Simulation summary

With LDA, we obtain for neutral interstitial C in K2FeC4O4 in Fddd, orthorhombic (44-atom cell, μ_i = μ_i(pure element)) (remark: doubtful: it includes the strain energy of another functional's geometry) a formation energy of 2.40 eV.

With PET-OMat-S (machine-learned potential), we obtain for a neutral Ge vacancy (next to 3 Ge, 3 Mo, 2 Si and 2 W) in WMoSiGe3 in Cm (36-atom cell, from the pure elements) a formation energy of 1.30 eV.

Calculations on a neutral vacancy on the In sublattice (site 3 of 3) in Sc3In5 in Cmmm, orthorhombic (32-atom simulation cell, In-rich chemical potentials) with HSE (remark: doubtful: it includes the strain energy of another functional's geometry) yield a formation energy of 1.63 eV.

Calculations on a neutral Co vacancy (site 2 of 3) in Co6AlGe in P4/mmm (32-atom cell, from the pure elements) with SOGGA (remark: doubtful: it includes the strain energy of another functional's geometry) yield a formation energy of 1.56 eV.